DFT results

## monolayer WSi2N4 on PtTe2
r2SCAN+rVV10 with HSE06 band edges results
remark: this method failed a lab check: a barrier's change between two contacts, against spectra
n-type SBH: 1.376 eV
p-type SBH: 1.318 eV